Computed values

Within r2SCAN, Hf2Ir6B (Fm-3m) is found to have a K_0 of 300 GPa.
Within r2SCAN, Ba2PdF6 (Cmce) is found to have a K_0 of 60 GPa.
Pd₄SrSb₂ (P4₂/mnm, No. 136) was studied in r2SCAN, where its K_0 equals 107 GPa.
Within r2SCAN+rVV10, BiSnPt₂Ba (P2₁/m, No. 11) is found to have a K_0 of 90 GPa.
Sr2Ir2InSi (P4mm) was studied in r2SCAN, where its K_0 equals 53 GPa.
Ga₂Fe₇La₃ (R3̄m, No. 166) was studied in r2SCAN, where its K_0 equals 83 GPa.
Within r2SCAN, Hf4Ni3Pt (Pmm2) is found to have a K_0 of 169 GPa.
MnSn(BO3)2 (R-3) was studied in r2SCAN+U, where its K_0 equals 153 GPa.
Within r2SCAN, YPt2Au (P4/mmm) is found to have a K_0 of 165 GPa.
Au₂Pd₃Cr (Cmmm, No. 65) was studied in r2SCAN, where its K_0 equals 162 GPa.
Rb3BP2 (C2/c) was studied in r2SCAN+rVV10, where its K_0 equals 20 GPa.
PdFeBa₂O₆ (Fm3̄m, No. 225) was studied in r2SCAN+U, where its K_0 equals 153 GPa.
Within r2SCAN, Al₅Sr₅Ge (P6̄m2, No. 187) is found to have a K_0 of 39 GPa.
Within r2SCAN, PdNiTe (Pnma, No. 62) is found to have a K_0 of 130 GPa.
Within r2SCAN, Bi₂Zr₆Sb (P6̄2m, No. 189) is found to have a K_0 of 108 GPa.
Within r2SCAN, NbCaGe₃ (P6₃/mmc, No. 194) is found to have a K_0 of 95 GPa.